Within HSE06@PBE, a two-dimensional structure of anhydrous lithium hydroxide (P4/nmm, tetragonal) (thickness of 2 layers) is found to have an ionization potential (IP) of 6.45 eV. Within HSE06, the (010) surface of TaVO5 (P21/m) (3.7 Å film) is found to have a calculated min. direct gap of 3.304 eV. Within PET-OMat-S (machine-learned potential), the (11-20) surface of Al3As2Sb (P3m1) (4.2 Å film) is found to have an E_surf of 0.49 J/m^2. Ge₅Si₄C₃ (Cm, monoclinic) was studied in PBE, where its mean atomic volume equals 16.3 Å3/atom. Within PBE, a neutral Te self-interstitial in NaAgTe (P4/nmm, tetragonal) (24 atoms per supercell) is found to have a greatest distance moved by any host atom of 0.906 Å. Within PBEsol, a two-dimensional structure of chromium phosphorus tetrasulfide is found to have a formation enthalpy of -0.45 eV per atom. Within PBE, dysprosium orthoaluminate (R3̄c, rhombohedral) is found to have a calculated band-gap energy of 0.00 eV. Within PBE+D3, a neutral interstitial Li atom in ordered Sn₁.₅Ge₀.₅SiN₄ (Pm, monoclinic) (28-atom host supercell, chemical potentials taken from the elemental phases) (remark: doubtful: it includes the strain energy of another functional's geometry) is found to have an energy of formation of -1.17 eV. The (110) facet of NiCuAl₂ (P4/mmm, tetragonal) (slab thickness = 6.2 Å) was studied in PBE, where its average distance from each atom to its closest neighbor equals 2.498 Å, its film thickness measured between the outermost atomic centers equals 4.273 Å and its shortest nearest-neighbor distance equals 2.415 Å. Within LDA, Ga replacing Tl in TlPb (R3̄m, rhombohedral) (Ga doping level: 25%) is found to have a lattice parameter a of 3.407 Å, a lattice constant c of 16.31 Å, a mean distance between the dopant and its 12 nearest neighbours of 3.382 Å and a ΔV/V (per-atom volumes) of -3.138 %. Within r2SCAN+D3(BJ), a sheet of WMoReS6 (Cm) (1 layer) is found to have a work function of 4.32 eV. Experiment gives Pt (Fm-3m) a mean surface energy of 2.28 J/m² (at the melting point). The (111) facet of face-centered cubic platinum (slab thickness = 6.9 Å) was studied in PBE, where its E_surf equals 1.56 J/m^2. Within PBE, the (010) surface of HfVO4 (Cmmm) (6.7 Å film) is found to have an E_surf of 0.44 J/m^2. The (112̄0) facet of TiHfCN (R3̄m, rhombohedral) (slab thickness = 4.7 Å) was studied in PBEsol, where its electronic density of states near the Fermi level (within about 0.2 eV) equals 0.487 states/eV per atom. Within PBEsol, Ru2GeSi (P21) is found to have a wavenumber of the lowest-lying optical phonon at the Brillouin zone centre (negative if imaginary) of 134.8 1/cm. A neutral H vacancy (site 2 of 2) in KZnLaH6 (P3m1) (54-atom cell) was studied in WC, where its calculated largest Eg near the Fermi energy equals 1.140 eV and its calculated highest occupied to lowest unoccupied eigenvalue gap equals 0.000 eV.